* rocksalt ZrN: PBEsol formation energy per atom -1.97 eV/atom [measured: formation enthalpy -87 kcal/mol, or -1.89 eV/atom (298 K)]
* L12 Ni3Au: PBEsol formation energy per atom 0.08 eV/atom